## Na3CdRh8O16 [Pm]
DFT (r2SCAN) results
ΔEf: -1.2 eV per atom

## Cd(C4H3O2N2)Cl·H2O [P21/c]
r2SCAN+rVV10 results
ΔEf: -0.7 eV per atom

## Mg2CdS3 [Cmc21]
DFT (r2SCAN) results
ΔEf: -1.4 eV per atom

## MnSnI4 [P2/c]
r2SCAN+U+rVV10 results
ΔEf: -0.7 eV per atom

## Ba9Ca17VO27 [P3m1]
r2SCAN0 results
ΔEf: -2.9 eV per atom

## half-Heusler MnIrSb [F-43m]
DFT (r2SCAN) results
ΔEf: -0.4 eV per atom

## Ag2MgSiTe4 [I-42m]
DFT (r2SCAN) results
ΔEf: -0.3 eV per atom

## Sr3Al2O6 [R-3m]
r2SCAN+rVV10 results
ΔEf: -3.2 eV per atom
measured: Sr3Al2O6 (Pa-3): formation enthalpy = -844.79 kcal/mol (298 K)

## defect chalcopyrite HgGa2Se4 [I-4]
r2SCAN+rVV10 results
ΔEf: -0.6 eV per atom

## TiAs4O12 [Pbcn]
DFT (r2SCAN) results
ΔEf: -1.5 eV per atom

## Ce3Th4O14 [C2/m]
DFT (r2SCAN) results
ΔEf: -4.0 eV per atom

## Cu2HgGeTe2S2 [C2]
DFT (r2SCAN) results
ΔEf: -0.2 eV per atom

## SrMgO2 [Pnma]
DFT (r2SCAN) results
ΔEf: -2.9 eV per atom

## Rb2Bi3 [Immm]
DFT (r2SCAN) results
ΔEf: -0.4 eV per atom

## Y2ReAl3 [R-3m]
r2SCAN+rVV10 results
ΔEf: -0.5 eV per atom

## Hg4TeS3 [Pmn21]
r2SCAN+rVV10 results
ΔEf: -0.2 eV per atom